First-principles data

## Ti$_2$V$_2$Ni [I4/mmm]
r²SCAN + spin-orbit coupling results
magnetic anisotropy constant: 0.016 MJ/m³
magnetic anisotropy energy: 0.0034 meV per magnetic atom